DFT results

PET-OMat-S (machine-learned potential) run on Pd4Ag5 (C2/m), In substituting for Pd (next to 8 Ag and 4 Pd), 1 in 16 finished: substitution energy E_sub = -0.91 eV
BEEF-vdW run on ZrNiCuAl (P-6m2), Na substituting for Zr (8-fold site), 1 in 8 (remark: doubtful: it includes the strain energy of another functional's geometry) finished: substitution energy E_sub = 2.24 eV
r²SCAN run on Co2ZnSi (Cmmm) finished: cell length a = 3.821 Å, cell length b = 3.824 Å, c-axis length = 5.920 Å, density ρ = 8.116 g/cm3, average nearest-neighbor distance = 2.371 Å, mean interatomic distance between zinc and its 14 nearest neighbouring atoms = 2.634 Å
AM05 run on Hf3Ni2Si2Ge2 (Cm) (remark: doubtful: it includes the strain energy of another functional's geometry) finished: enthalpy of formation = -0.75 eV atom⁻¹
r²SCAN run on ordered Sc0.25In0.5Al0.25N(100) surface (No. 82), slab thickness = 4.8 Å finished: E_vac − E_CBM = 3.63 eV
SevenNet-0 (machine-learned potential) run on Mg7CoGe6O21 (P1), far pair finished: pair interaction energy (negative = attractive) = 0.612 eV
optB88-vdW run on BaH2SiP4O14 (P-1), Ge substituting for P (site 2 of 2), 1 in 8 finished: net spin magnetic moment per cell = 1 μB, highest spin magnetic moment among all atomic sites = 0.548 μB
HISS run on Ir5CoAl4, slab cut parallel to the (110) plane, with a thickness of about 8 Å finished: DOS near EF (about ±0.2 eV) = 0.262 states/eV per atom, spin polarization near the Fermi level = 12.58 %, highest spin magnetic moment among all atomic sites = 2.572 μB
HSE06 run on Nb2MoZn (No. 123), copper replacing zinc, 10% Cu-doped finished: DOS near EF (about ±0.4 eV) = 0.408 states/eV per atom
r²SCAN run on Ti2Ni2Sn (No. 136), neutral missing titanium atom (7-fold site), 40 atoms per supercell, pure elements as reference finished: defect formation energy = 3.18 eV
HSE06 run on YRh6Si4 (P-6m2), Pt substituting for Rh (4-fold site), 1 in 18 finished: substitution energy E_sub = -0.02 eV
HSE06 run on Zr8N2O (No. 12) (remark: doubtful: it includes the strain energy of another functional's geometry) finished: enthalpy of formation = -1.26 eV atom⁻¹
rVV10 run on Ni5AlSe2 (No. 139), 2D sheet, 3L (remark: doubtful) finished: cleavage energy = 0.51 J m⁻²
PBEsol run on Hf2VRh5 (Pbam) finished: DOS near EF (about ±0.4 eV) = 0.755 states/eV per atom
SOGGA run on PtCu2Al(110) surface (No. 216), slab thickness = 8.4 Å finished: calculated Eg = 0.00 eV
r²SCAN run on PdNiGe (P4/nmm), neutral He interstitial, 24-atom cell finished: greatest distance moved by any host atom = 0.250 Å
PBEsol run on Nb2Ni3Si (P63/mmc) finished: enthalpy of formation = -0.52 eV atom⁻¹
HSE06 run on Tl5F3Br2 (C2/m), O substituting for F (4-fold site), 1 in 9 finished: calculated max. energy gap near EF = 1.276 eV, calculated occupied-unoccupied gap = 1.010 eV, net spin magnetic moment per cell = 1 μB, highest spin magnetic moment among all atomic sites = 0.303 μB
r²SCAN run on CaPtZn2(11-20) surface (No. 160), slab thickness = 4.4 Å finished: work function Φ = 3.04 eV
rev-vdW-DF2 run on La2Rh3PtP4 (No. 21), neutral platinum on the rhodium site (4-fold site), 30 atoms per supercell, pure elements as reference (remark: doubtful: it includes the strain energy of another functional's geometry) finished: defect formation energy = 0.16 eV
MS0 run on YIr4Ga6(001) surface (No. 121), slab thickness = 9.2 Å finished: work function Φ = 4.69 eV
rVV10 run on C11b Cr2Al, lutetium replacing chromium, on 1 of 18 sublattice sites finished: substitution energy E_sub = 2.44 eV
PET-MAD-S 1.6 (machine-learned potential) run on Ge9C(100) surface (No. 44), slab thickness = 3.8 Å finished: surface energy γ = 0.88 J m⁻²
vdW-DF3-opt1 run on ordered Sn0.4Ge0.2Si0.4 (No. 12) (remark: doubtful: it includes the strain energy of another functional's geometry) finished: enthalpy of formation = 0.10 eV atom⁻¹